Computed values

When RbIF6 (R-3m) is calculated with PET-MAD-S 1.6 (machine-learned potential), the lowest q = 0 optical phonon frequency ν_opt (minus sign if imaginary) is -46.67 cm⁻¹.